Task: estimate the PBE+D3(BJ) result for triclinic In₅AlP₅As [P1, No. 1] (remark: doubtful: it includes the strain energy of another functional's geometry).
Answer: mixing energy relative to In₆P₅As and Al₆P₅As in the R3 structure 3.507 meV atom⁻¹